DFT results

r2SCAN ΔSCF on r2SCAN+rVV10 geometries predicts that a surface O atom (bonded to 4 La; 1.0 Å below the adsorbate-free surface's top heavy atom) beside reacted acetylacetone (enol) (split into C5H7O2 (on La) and H (on O)) on bare hexagonal La2O3(0001) (coverage 0.83 per nm²) (remark: its lab check passed, but had no case like this; the substrate's O line converged slowly; other products may be lower) has an O 1s XPS shift due to initial-state effects, measured from the substrate's own peak of -0.27 eV.